Simulation summary

PBEsol on HSE06 geometries predicts that Ti on Hf's site next to a vacancy of O in HfO2 (Pca21) (charge -1, spin 1/2, on the O site with 4 Hf at a mean 2.18 Å, about C1 symmetry, nucleus: O with 2 Hf at 2.00 to 2.07 Å and 1 Ti at 2.13 Å, 2.13 Å from the atom with the most spin) (remark: the electron may be partly the host's own) has a ¹⁷O isotropic hyperfine coupling constant of -0.65 MHz, a ¹⁷O anisotropic HFCC A_aniso (A∥ = A_iso + 2A_aniso) of -2.87 MHz, an eQV_zz/h at the ¹⁷O nucleus of 1.63 MHz and a spin density integrated over the atom's Voronoi cell of 0.032 electrons.